Within r2SCAN meta-GGA, HfP (hafnium phosphide) [P6_3/mmc] is found to have a crystal density of 9.45 g/cm³, an E_compound − E_competing phases of 85 meV/atom, an E_coh per atom of 6.23 eV atom⁻¹ and a density of states at the Fermi level of 0.45 per eV per atom. Measurements on HfP (hexagonal, P63/mmc) find a density of 9.78 g/cm³ (theoretical (X-ray) density).